First-principles data

With r²SCAN, we obtain for LaHfSbO6 (P-31c) (at 600 K) a lattice thermal conductivity (κ_l) along [100] of 3.2 W/(m K), a b-axis lattice thermal conductivity of 3.2 W/(m K) and a c-axis lattice thermal conductivity of 2.4 W/(m K).
With r²SCAN, we obtain for Na4Ga3Si3O12Br (P-43n) (at 300 K) a phononic part of the thermal conductivity of 2.6 W/(m K), a κ_lat without phonon-isotope scattering of 2.6 W/(m K), a phonon thermal conductivity for a grain size of 100 nm of 1.6 W/(m K), a lattice thermal diffusivity α_L of 1.4 mm²/s, an isochoric volumetric heat capacity of 1.88 MJ/(m³ K) and a heat-capacity-weighted phonon–phonon linewidth in per cent of frequency of 2.6.